Calculated properties

* alpha-quartz SiO2 (space group P3221), B on Si's site next to interstitial H, charge -1, spin 1/2, about C1 symmetry, nucleus: O with 2 Si at 1.61 Å, 2.43 Å from the atom with the most spin: HSE06 (remark: this charge is never the stable one) ¹⁷O HFC principal value A_ii (lowest in magnitude) -9.06 MHz, intermediate-magnitude principal value of the ¹⁷O hyperfine tensor -9.12 MHz, ¹⁷O HFC principal value A_ii (greatest in magnitude) -19.9 MHz, core contribution to the ¹⁷O Fermi contact term 2.46 MHz